Cs3Bi2I6Br3 (P-3m1): theory against experiment

Band gap. Calculations give 2.17 eV with r²SCAN+rVV10 and 2.52 eV with HSE06. Experiment gives 2.04 eV (P-3m) and 2.05 eV (optical gap).